Simulation summary

According to r²SCAN, grain-boundary Sc in fcc Rh, S11 (113)[1-10] symmetric tilt boundary (on a Rh site at a distance of 1.3 Å from the grain boundary plane, 1 solute atom per 0.84 nm² of boundary) (remark: this method missed its lab check) has an energy of the segregated solute minus that of the solute on a substitutional site in bulk Rh of -0.14 eV.